Calculated properties

Q: What does r2SCAN+rVV10 give for a free-standing (011) film of 8 cation layers cut from polar orthorhombic (Pca21) Hf0.5Zr0.5O2 (polar axis c, Hf and Zr in alternate planes, with 4 H2O taken up on each face per 37 Å² cell) (remark: not checked against measurements)?
A: The effective coordination number in cation layer 1 (counted from the polarization's positive face) is 6.5, the effective coordination number in cation layer 2 (counted from the polarization's positive face) is 6.8, the effective coordination number in cation layer 3 (counted from the polarization's positive face) is 6.5, the effective coordination number in cation layer 4 (counted from the polarization's positive face) is 6.5, the effective coordination number in cation layer 5 (counted from the polarization's positive face) is 6.4 and the effective coordination number in cation layer 6 (counted from the polarization's positive face) is 6.6.

Q: What does r2SCAN+rVV10 give for a free-standing (110) slab of monoclinic (P21/c) HfO<sub>2</sub> with 8 cation layers (O adatoms bound as peroxide, 1 per 38 Å² on each surface) (remark: not checked against measurements)?
A: The effective coordination number in cation layer 1 (counted from the surface, mean of both faces) is 5.7, the effective coordination number in cation layer 2 (counted from the surface, mean of both faces) is 6.9, the effective coordination number in cation layer 3 (counted from the surface, mean of both faces) is 6.7 and the effective coordination number in cation layer 4 (counted from the surface, mean of both faces) is 6.7.

Q: What does r2SCAN+rVV10 give for a slab model of the orthorhombic Pca21 ZrO<sub>2</sub> (100) surface (free-standing, 4 cation layers) (bare slab, polar direction along c) (remark: not checked against measurements; it may have no barrier to the lower form; only metastable)?
A: The effective coordination number in cation layer 1 (counted from the face with the higher vacuum level) is 4.9, the effective coordination number in cation layer 2 (counted from the face with the higher vacuum level) is 6.7, the effective coordination number in cation layer 3 (counted from the face with the higher vacuum level) is 6.2 and the effective coordination number in cation layer 4 (counted from the face with the higher vacuum level) is 4.8.

Q: What does r2SCAN+rVV10 give for the 10-cation-layer brookite TiO<sub>2</sub>(100) slab in vacuum (orientation given in the axes of a 9.2 × 5.4 × 5.1 Å cell, both faces clean) (remark: not checked against measurements)?
A: The effective coordination number in cation layer 1 (counted from the surface, mean of both faces) is 4.3, the effective coordination number in cation layer 2 (counted from the surface, mean of both faces) is 5.9, the effective coordination number in cation layer 3 (counted from the surface, mean of both faces) is 5.8, the effective coordination number in cation layer 4 (counted from the surface, mean of both faces) is 5.8 and the effective coordination number in cation layer 5 (counted from the surface, mean of both faces) is 5.8.